Relaxed structures from a DFT study of a free-standing (110) film of 6 cation layers cut from tetragonal (P42/nmc) HfO2; indexed on a 3.6 × 3.6 × 5.2 Å cell, at +1.5% biaxial strain, bare

They can include metastable forms, forms that only their symmetry keeps from distorting, and reference structures, such as a clean host or a free molecule. Many lattices were held, and may come from another functional. Learned potentials proposed many of the starting structures, and made any amorphous part.

A film (12 Hf and 24 O atoms), relaxed in r2SCAN+rVV10:
36
Lattice="5.1177 0 0 0 5.2344 0 0 0 28.9" pbc="T T F"
O 0.963 3.64 6.991
O 3.581 1.125 7.264
Hf 2.204 4.915 7.867
Hf 4.848 2.416 8.105
O 1.135 1.08 8.831
O 3.618 3.897 8.841
O 1.16 3.852 9.566
O 4.079 1.697 9.985
Hf 0.241 0.149 10.561
Hf 2.689 3.004 10.712
O 3.631 4.71 11.388
O 1.367 1.483 11.657
O 1.195 4.126 12.104
O 3.54 2.376 12.51
Hf 2.745 0.393 13.016
Hf 0.259 2.667 13.28
O 4.649 0.648 13.756
O 1.707 1.664 14.495
O 2.147 4.381 14.544
O 4.589 3.563 14.893
Hf 0.511 0.091 15.525
Hf 2.846 2.849 15.854
O 4.27 1.382 16.355
O 1.264 3.834 16.87
O 1.619 1.19 17.159
O 3.698 3.649 17.577
Hf 0.091 2.288 18.097
Hf 2.363 4.935 18.468
O 3.937 0.959 18.962
O 0.909 3.746 19.359
O 1.18 1.221 19.896
O 3.285 4.072 20.242
Hf 4.715 0.136 20.814
Hf 1.998 2.796 21.008
O 3.524 1.502 21.639
O 0.776 4.073 21.909

A film (12 Hf and 24 O atoms), relaxed in r2SCAN+rVV10:
36
Lattice="5.1177 0 0 0 5.2344 0 0 0 28.9" pbc="T T F"
O 1.302 3.499 6.999
O 3.796 1.058 7.187
Hf 2.513 4.799 7.895
Hf 5.107 2.285 8.054
O 1.295 0.883 8.838
O 4.072 3.896 8.784
O 1.487 3.612 9.541
O 4.055 1.362 9.856
Hf 0.21 5.006 10.396
Hf 2.637 2.452 10.805
O 3.923 3.943 11.466
O 1.167 1.203 11.627
O 1.319 3.9 12.033
O 3.558 1.519 12.529
Hf 4.898 3.012 13.095
Hf 2.158 0.202 13.31
O 3.164 3.702 14.032
O 0.952 1.791 14.364
O 0.521 4.527 14.358
O 3.125 0.792 15.107
Hf 2.381 2.78 15.619
Hf 5.016 0.529 15.867
O 4.235 2.512 16.367
O 1.455 4.25 16.798
O 1.278 1.605 17.232
O 4.132 4.843 17.495
Hf 5.072 3.137 18.174
Hf 2.403 0.27 18.332
O 3.674 1.835 18.895
O 1.477 3.977 19.331
O 4.133 4.037 20.041
O 1.506 1.207 20.058
Hf 2.906 2.551 20.78
Hf 0.434 5.046 21.023
O 4.177 1.262 21.619
O 1.674 3.771 21.901

A film (12 Hf and 24 O atoms), relaxed in r2SCAN+rVV10:
36
Lattice="5.1177 0 0 0 5.2344 0 0 0 29.1" pbc="T T F"
O 4.954 1.549 7.016
O 2.143 4.241 7.388
Hf 3.728 0.271 7.922
Hf 0.971 2.819 8.163
O 2.49 1.6 8.638
O 4.502 3.929 9.059
O 4.847 1.219 9.567
O 1.675 3.517 10.11
Hf 3.368 2.387 10.464
Hf 0.504 4.998 10.843
O 2.172 0.911 11.191
O 4.04 3.905 11.779
O 4.49 1.363 12.109
O 1.232 4.347 12.745
Hf 2.943 0.234 13.049
Hf 0.052 2.844 13.458
O 1.759 1.734 13.76
O 3.605 3.964 14.406
O 4.071 1.274 14.694
O 0.799 3.503 15.34
Hf 2.506 2.394 15.642
Hf 4.733 5.004 16.051
O 1.327 0.89 16.355
O 3.186 3.875 16.991
O 3.637 1.332 17.321
O 0.387 4.327 17.909
Hf 2.054 0.24 18.257
Hf 4.309 2.851 18.636
O 0.884 1.721 18.99
O 2.83 4.018 19.533
O 3.174 1.308 20.041
O 0.069 3.638 20.462
Hf 1.588 2.419 20.937
Hf 3.949 4.966 21.178
O 0.415 0.997 21.712
O 2.722 3.689 22.084

A film (12 Hf and 24 O atoms), relaxed in r2SCAN+rVV10:
36
Lattice="5.1177 0 0 0 5.2344 0 0 0 29.1" pbc="T T F"
O 4.377 1.77 6.992
O 1.785 4.319 7.129
Hf 3.133 0.506 7.858
Hf 0.556 3.04 7.98
O 4.198 4.237 8.71
O 1.651 1.52 8.792
O 3.995 1.357 9.622
O 1.332 3.801 9.868
Hf 4.927 5.005 10.542
Hf 2.452 2.263 10.717
O 1.08 0.981 11.519
O 4.032 3.492 11.616
O 3.581 0.897 12.038
O 1.556 3.319 12.461
Hf 0.038 2.025 13.072
Hf 2.983 4.539 13.245
O 4.855 0.084 13.945
O 3.753 2.898 14.248
O 1.211 1.943 14.796
O 2.305 4.741 15.124
Hf 0.447 0.289 15.79
Hf 2.582 2.826 16.007
O 4.132 1.536 16.546
O 0.914 3.908 17.013
O 1.472 1.338 17.415
O 3.423 3.732 17.739
Hf 4.983 2.438 18.303
Hf 2.183 5.032 18.662
O 3.728 1.065 19.159
O 0.706 3.889 19.55
O 0.95 1.368 20.122
O 3.091 4.178 20.429
Hf 4.508 0.264 21.017
Hf 1.791 2.918 21.214
O 3.307 1.619 21.846
O 0.565 4.196 22.108

A film (12 Hf and 24 O atoms), relaxed in r2SCAN+rVV10:
36
Lattice="5.1177 0 0 0 5.2344 0 0 0 28.9" pbc="T T F"
O 4.238 1.472 7
O 1.625 3.981 7.28
Hf 2.997 0.197 7.878
Hf 0.353 2.693 8.121
O 4.075 4.04 8.842
O 1.578 1.205 8.861
O 4.045 1.272 9.567
O 1.129 3.415 10.002
Hf 4.978 4.982 10.565
Hf 2.526 2.115 10.726
O 1.588 0.408 11.406
O 3.853 3.647 11.668
O 4.031 1.002 12.101
O 1.69 2.741 12.531
Hf 2.475 4.724 13.033
Hf 4.955 2.471 13.282
O 0.585 4.46 13.796
O 3.101 0.73 14.541
O 3.527 3.463 14.536
O 0.625 1.553 14.87
Hf 4.734 5.051 15.589
Hf 2.359 2.243 15.808
O 1.018 3.736 16.374
O 3.897 1.351 16.868
O 3.741 4.046 17.27
O 1.385 1.312 17.439
Hf 0.095 2.803 18.096
Hf 2.789 0.243 18.505
O 1.517 3.886 19.047
O 4.074 1.629 19.359
O 1.544 1.346 20.121
O 3.882 4.357 20.056
Hf 2.576 2.958 20.848
Hf 5.099 0.442 21.003
O 1.264 4.185 21.714
O 3.891 1.743 21.9
